compound	space group	case	theory	remark	result
Ga5AlN6	Pm	neutral Ga vacancy (site 5 of 5), 24-atom cell	r²SCAN	-	total spin moment ms of the cell 3 μ_B; max. atomic spin moment ms 0.630 μ_B
CuHg2GaSe4	I-42m	neutral Cu-on-Ga antisite, 32-atom cell	PBEsol	doubtful: the moment doesn't fit the electron count, so bands are partly filled on this k-mesh	total spin moment ms of the cell 0.505 μ_B; max. atomic spin moment ms 0.051 μ_B
cubic plutonium monobismuthide	Fm-3m, cubic	W_Pu defect, 1 in every 16 substituted	LDA	doubtful	total spin moment ms of the cell 78.19 μ_B
orthorhombic BaP2O4H4	Ccce, orthorhombic	H_i[0] defect, 44-atom simulation cell	r2SCAN+D3(BJ)	-	total spin moment ms of the cell 1 μ_B; max. atomic spin moment ms 0.102 μ_B
Cs4HBr3	Cmmm	Te substituting for Br (site 1 of 2), 16.7% Te	r²SCAN	-	total spin moment ms of the cell 1 μ_B; max. atomic spin moment ms 0.751 μ_B
Cu3Au-type PtCu3	-	substitutional vanadium impurity at the Pt site, 1 in every 8 substituted	HSE06	doubtful	total spin moment ms of the cell 3.424 μ_B
Cd4GeSe6	Cc	P substituting for Se (site 1 of 6), 1 in 24	PBEsol	-	total spin moment ms of the cell 1 μ_B; max. atomic spin moment ms 0.282 μ_B
La3MnGaS7	P63	P substituting for S (site 1 of 3), 1 in 14	r²SCAN	not the ground state	total spin moment ms of the cell 9 μ_B; max. atomic spin moment ms 4.216 μ_B
monoclinic B3PAsSb	Cm, monoclinic	v_Sb[0] defect, 36-atom simulation cell	PBEsol	doubtful: the moment doesn't fit the electron count, so bands are partly filled on this k-mesh	total spin moment ms of the cell 0.824 μ_B; max. atomic spin moment ms 0.222 μ_B
rhombohedral ScCd3InO6	R3m, rhombohedral	Pb_In defect, 1 in every 4 substituted	r²SCAN	doubtful: the moment doesn't fit the electron count, so bands are partly filled on this k-mesh	total spin moment ms of the cell 0.556 μ_B; max. atomic spin moment ms 0.088 μ_B
wolframite-type nickel tungstate	-	Gd_W defect, 1 in every 4 substituted	TASK	not the ground state; doubtful	total spin moment ms of the cell 12.09 μ_B
monoclinic indium vanadate	C2/m, monoclinic	Ag_In defect (site 2 of 2), 1 in every 4 substituted	optB88-vdW	-	total spin moment ms of the cell 2 μ_B; max. atomic spin moment ms 0.680 μ_B
rhombohedral CaZnSbH	R3m, rhombohedral	Sn_Sb defect, 1 in every 8 substituted	optB88-vdW	doubtful	total spin moment ms of the cell 0.398 μ_B; max. atomic spin moment ms 0.092 μ_B
tetragonal mercury indium sulfide	I4_1/amd, tetragonal	v_In[0] defect, 28-atom simulation cell	r2SCAN+D3(BJ)-ATM	-	total spin moment ms of the cell 3 μ_B; max. atomic spin moment ms 0.375 μ_B
tetragonal USbTe	P4/nmm, tetragonal	v_U[0] defect, 24-atom simulation cell	r²SCAN	doubtful	total spin moment ms of the cell 16.74 μ_B
monoclinic USeO5	P2_1/m, monoclinic	P_O defect (site 1 of 3), 1 in every 20 substituted	mBEEF	-	total spin moment ms of the cell 1.001 μ_B; max. atomic spin moment ms 0.356 μ_B